First-principles data

Compound & Case & Method & Remark & Energy relative to the bulk rutile (P42/mnm) phase without strain [meV per cation] & Energy of the equally strained crystal that it was cut from relative to the bulk rutile (P42/mnm) phase without strain [meV per cation] \\
\hline
substrate-free ultrathin film of anatase-type TiO$_{2}$ (parent space group I41/amd, (001) orientation, 6 cation layers) & ε$_{xx}$ = ε$_{yy}$ = +2%, clean slab & PBEsol on r2SCAN+rVV10 geometries & not checked against measurements; these methods wrongly put other TiO2 phases below rutile & 314.7 & -36.1 \\